r2SCAN+rVV10 predicts that the (-201) surface of θ (C2/m) Al2O3 (with water at a chemical potential of -1.5 eV from a free molecule's energy at 0 K, lowest termination found) (remark: not checked against measurements) has a H2O surface density of 4.9 H2O per nm².
r2SCAN+rVV10 predicts that the reaction O-H* + SiI4 → O-SiI3* + HI (first ligand exchange) on α-cristobalite SiO2(101) with 4.9 single silanols per nm² (1.63 nm² cell) (remark: this method missed its lab check on barriers) has a forward barrier from the adsorbed state of 1.09 eV, an E(TS) − E(separated reactants) of 0.46 eV, an activation barrier for the reverse reaction, starting from the adsorbed products of 1.35 eV and an overall barrier Eb (biggest climb from any state to a downstream state, up to and including desorption) of 1.09 eV.
HSE06 predicts that Cu_i–La_Hf in m-HfO2 (lowest-energy structure taken separately for each charge) (remark: not checked against measurements) has a (2+/1+) charge transition level above the VBM of 0.92 eV, a shift per unit pressure of the (+2/+1) defect level measured from the valence band edge, ET − EV of -13 meV/GPa and a linear pressure coefficient of E_CBM − ε(+2/+1) of 13 meV/GPa.
PBEsol ΔSCF on r2SCAN geometries gives Ti_In–N_O in bixbyite In2O3 (charge 0, on the In site with 6 O at 2.13 to 2.23 Å, atom: N with 1 Ti at 1.86 Å and 3 In at 2.22 to 2.25 Å, part of the defect) (remark: such values missed their lab check) a N 1s core-level binding energy shift relative to substitutional N on the O site in charge state -1 of 0.55 eV.
PBEsol on HSE06 geometries predicts that Be_i–Mn_Ga in GaN (charge +1, spin 5/2, about Cs symmetry, nucleus: Ga with 4 N at 1.88 to 2.03 Å and 1 Be at 2.27 Å, 3.6 Å from the atom with the most spin, mean of 2 alike) (remark: the isotropic part lacks core polarization) has a ⁶⁹Ga isotropic hyperfine coupling of 13.8 MHz and a Ga-69 dipolar hyperfine constant A_dip (A∥ = A_iso + 2A_dip) of 0.67 MHz.
ωB97X-D3(BJ) predicts that the gas-phase proton-transfer reaction WO(NH2)Cl3 + NH3 → WO(NH2)2Cl2 + HCl has a length of the reacting W–Cl bond in the first reactant of 2.32 Å, a W-Cl Mayer BO (reacting bond, reactant 1) of 1.05, a Hirshfeld charge of W in the first reactant of 0.71 e, a r(H-N) for the reacting bond of reactant 2 of 1.01 Å and a MBO(H–N) for the reacting bond in the second reactant of 1.00.
ωB97M-V/SMD//B3LYP-D4 gives the aqueous cleavage of the In-O bond of In(OH)2(H2O)-OZn(OH)(H2O)2 (a cluster model of an oxide of In, Ga, Zn or Sn, such as IGZO or ITO) by acid hydrolysis with H3O⁺ (hydrolysis in 1 M etchant with 3 extra explicit solvent waters) (remark: this method missed its lab check; the metal has fewer neighbors than in many solids, so may react far more easily than its film; the metal may hold too few waters; ωB97M-V's barriers on metals are below measured ones; forms with a further bridge, which can be much lower, were left out) a gas-phase electronic energy component of the Gibbs free energy of activation at 25 °C of 15.8 kJ mol⁻¹, a continuum solvation contribution to ΔG‡ at 25 °C of 20.3 kJ mol⁻¹ and a ZPE correction to the activation free energy at 25 °C of -1.4 kJ mol⁻¹.
r2SCAN+rVV10 on rescaled rev-vdW-DF2 geometries gives subsurface phosphorus occupying an interstitial position in Pt(111) (2.1 P atoms/nm², lowest-energy site within 2.15 Å below the surface) (remark: the same calculation in rev-vdW-DF2 missed its lab check on pure metals) an energy change on absorbing one phosphorus atom from PH3 gas, leaving 3/2 H2 in the gas phase (negative if energy is released) of -1.48 eV and an energy with respect to surface-adsorbed P of 1.01 eV.
RPBE on rescaled rev-vdW-DF2 geometries predicts that Ni in place of one Si atom 0.3 Å below the Si-terminated C49-TiSi2(021) surface (axes a < c < b) (remark: the same calculation in rev-vdW-DF2 missed its lab check on pure metals; the real surface would probably be partly covered by its own adatoms) has a substitutional defect formation energy E_f (μ_Ni from ferromagnetic bulk Ni, μ_Si from bulk Si) of 0.15 eV and an impurity segregation energy, E(this site) − E(same site type 5.1 Å deep) of 0.03 eV.
DD-PBE0 on HSE06 geometries gives Mg_Ga–In_Ga in β-Ga2O3 (space group C2/m, No. 12) (charge 0, spin 1/2, on the Ga site with 6 O at a mean 2.00 Å and the Ga site with 6 O at a mean 2.00 Å, about C1 symmetry, nucleus: O with 2 Ga at 1.80 to 1.82 Å and 1 Mg at 1.97 Å, 2.87 Å from the atom with the most spin) an isotropic ¹⁷O HFCC of -5.01 MHz, an anisotropic part b of the ¹⁷O hyperfine interaction (A∥ = a_iso + 2b) of -4.78 MHz, an eQV_zz/h at the ¹⁷O nucleus of 5.49 MHz and a net unpaired spin inside the atomic Voronoi polyhedron of 0.025 electrons.
HSE06 on r2SCAN geometries gives a Ga atom (bonded to 5 O; 3.93 Å from the defect) at an O vacancy (charge +2; the missing O was bonded to 2 Ga and 1 Zn; nearest metals Ga at 1.7 Å, Ga at 2.3 Å, Zn at 2.5 Å, Ga at 3.4 Å and Zn at 3.7 Å) in amorphous phase of In-Ga-Zn-O with 2:3:1 cation stoichiometry (remark: such values missed their lab check; a learned potential made the glass; includes a lasting rearrangement of the glass) a ⁷¹Ga quadrupole coupling constant (C_Q) of -7.7 MHz.
PBEsol (partly with r2SCAN force constants) + T-matrix and Boltzmann transport predicts that the point defect Br_C in zinc-blende SiC (charge state +1, free-carrier scattering neglected, defect concentration 1 × 10²⁰ cm⁻³) (remark: the same calculation in r2SCAN missed its lab check on dopants that give free carriers; from a small supercell, whose images affect the defect strongly) has an average phonon-defect relaxation rate 1/τ at 2 THz, mass mismatch only of 0.53 ns⁻¹, an average phonon-defect relaxation rate 1/τ at 3 THz, mass mismatch only of 3.7 ns⁻¹, an average phonon-defect relaxation rate 1/τ at 4 THz, mass mismatch only of 21 ns⁻¹, an average phonon-defect relaxation rate 1/τ at 6 THz, mass mismatch only of 260 ns⁻¹, an average phonon-defect relaxation rate 1/τ at 8 THz, mass mismatch only of 89 ns⁻¹ and an average phonon-defect relaxation rate 1/τ at 12 THz, mass mismatch only of 71 ns⁻¹.
r2SCAN+rVV10 predicts that the reaction Si-N + HBr → Si-Br + H-N of one molecule with one Si-N bond in amorphous SiOCN with 11% H (modelled as Si40O40N18C10H14) (at one 1.69 Å bond picked for a low transition state, with the attacked Si bonded to 2 O and 2 N, and the leaving N to 1 H and 2 Si at angles of 117° and 135° to the bond) (remark: the glass is a bond-switching model) has a ZPE correction to the energy of the reactant complex (relative to the isolated molecule and pristine glass) of 0.05 eV.
HSE06 on r2SCAN+rVV10 geometries gives wurtzite-structure AlN containing 16.7 at.% magnesium and 16.7 at.% titanium relative to total cations ((0001) film biaxially strained by +3%, one Al32Mg8Ti8N48 SQS, P reversal in 48 f.u., lowest path found, path unconstrained) (remark: not checked against measurements) an energy barrier for polarization reversal of 54.5 meV per formula unit.
ωB97X-D3(BJ) predicts that the gas-phase ligand metathesis Ta(N(CH3)2)5 + SiH2Cl2 ⟶ Ta(N(CH3)2)4Cl + SiH2ClN(CH3)2 has a Ta-Cl bond length in the first product (bond formed by the reaction) of 2.46 Å, a Mayer bond order of the new Ta-Cl bond in the first product of 0.92, a Ta Hirshfeld charge (first product) of 0.70 e, an interatomic distance R(Si-N) of the newly created bond in the second product of 1.70 Å, a second-product Mayer bond order for the newly created Si–N bond of 1.21 and a q(Si) (Hirshfeld, second product) of 0.36 e.
TASK gives an O vacancy with added SH near the interface of amorphous Al2O3 on amorphous InGaZnO4 (0.6 angstroms inside the Al2O3 (amorphous) from interface 1) (remark: one site in one model; a metastable level in HSE06; the glass itself may hold the carrier; the passivant doesn't stay bonded at the defect; the defect moves or rebonds away from this site; includes a wider rearrangement of the stack; an unsure charge correction; its depth differs with its charge; the same calculation in HSE06 missed its lab check) an Et − Ev (+5/+4), a-InGaZnO4 of 0.44 eV.
PBEsol on r2SCAN geometries predicts that the point defect Cr_Si in Pd2Si (space group P-62m, No. 189) (lowest-energy inequivalent site, rich limits bounded by the elemental phases or spontaneous vacancy formation, competing compounds not considered) (remark: not checked against measurements) has a Cr impurity formation energy in the Pd-rich limit, referenced to bulk Cr of 0.68 eV and a Cr impurity formation energy in the Si-rich limit, referenced to bulk Cr of 2.98 eV.
rev-vdW-DF2 predicts that an ordered monolayer of the carboxylic acid C5H10O2 (R-COOH → RCOO* + H*, R = butyl, H* on a surface anion) on unfunctionalized AlN(10-10) (areal density 2.59 nm⁻², 2-molecule supercell) (remark: not checked against measurements) has a ΔE_rxn per molecule (vs uncoated surface + gas, negative if favourable) of -4.81 eV and a reaction energy per unit area relative to the uncoated surface and gas-phase molecules (negative = favorable) of -12.5 eV/nm².
r2SCAN predicts that migration of the I interstitial in IrSi (space group Pnma, No. 62) (resting state I_Si plus kicked-out Si, rate-limiting saddle of three-dimensional migration, CN = 4 Ir + 4 Si, off-lattice host Ir and Si) has a smallest ħω of the three localized I modes in a rigid host lattice of 16 meV, an energy quantum of the second-highest of the three localised iodine vibrations with the host held fixed of 19 meV and a highest I vibrational frequency ħω in the rigid-lattice approximation of 29 meV.
harmonic transition-state theory on RPBE//rev-vdW-DF2 gives the reaction RhCp(CO)2* → Rh(cyclo[CCHCHCHCH])(CO)2* + H* on Rh(211) precovered with 7.3 CO per nm² (cell cross-section 1.78 nm^2) (remark: the barrier may be too high, as the path starts above the reactants' lowest state; may be too fast, as any rise to the separated fragments isn't counted) a log10 k_fwd (s⁻¹) at 200 °C of 3.8, a log10 k_fwd (s⁻¹) at 300 °C of 5.5, a log10 k_fwd (s⁻¹) at 400 °C of 6.7 and a log10 of the unblocked reaction probability per gas-surface encounter at 300 °C (no blocking by the layer) of -12.6.
RPBE//rev-vdW-DF2 gives the reaction Hf(MeCp)2(NH)* + H* → Hf(MeCp)(NH)* + MeCpH* on Hf/N-terminated HfN(100) (MeCpH: 1-methylcyclopentadiene) (remark: this method puts whole depositions too far uphill; an adsorbate's ring lies on the surface, and has nearly left its metal) a reaction energy with each species adsorbed separately of 0.20 eV.
LAK on r2SCAN geometries predicts that an O atom (neighbours Ga at 1.78 Å (which has 4 O), In at 2.11 Å (5 O), In at 2.15 Å (6 O); 2.78 Å from the defect) at an O vacancy holding one H (charge +1; as H on metal; the missing O was bonded to 3 Ga; nearest metals Ga at 1.6 Å, Ga at 2.8 Å, Ga at 2.9 Å, In at 3.1 Å and Ga at 3.5 Å) in amorphous In-Ga oxide (In:Ga = 1:2) (remark: such values missed their lab check; a learned potential made the glass) has a nuclear quadrupole coupling constant C_Q of ¹⁷O of 4.41 MHz and an asymmetry parameter η of the electric field gradient tensor of 0.78.
rev-vdW-DF2 with HSE06 band edges gives the point defect Ta_Al in ordered AlSb0.75As0.25 (space group P-43m, No. 215) (ordered structure, atoms exchanged with the bulk elements) (remark: not checked against measurements) a formation energy with the Fermi level at midgap of 3.19 eV and a stable charge state q at midgap EF of 1 e.
HISS predicts that H_i–C_O in ordered Hf0.5Zr0.5O2 (space group Pc, No. 7) (at an O site coordinated by 2 Hf and 1 Zr (mean distance 2.11 Å), magnetic moment 1 μB in charge state 0 and 0 μB in charge state -1, metastable configuration in charge state -1) (remark: one charge is never the lowest (negative U); such values missed their lab check) has a relaxation energy in charge state 0, from the equilibrium geometry of charge state -1 of 1.19 eV, a Huang–Rhys factor on the q = 0 potential energy surface, starting from the q = -1 structure of 29, an effective phonon energy ħΩ in charge state 0, along the 0/-1 configuration coordinate of 35 meV, a relaxation energy in charge state -1, from the equilibrium geometry of charge state 0 of 1.22 eV, a Huang–Rhys factor on the q = -1 potential energy surface, starting from the q = 0 structure of 31 and an effective phonon energy ħΩ in charge state -1, along the 0/-1 configuration coordinate of 34 meV.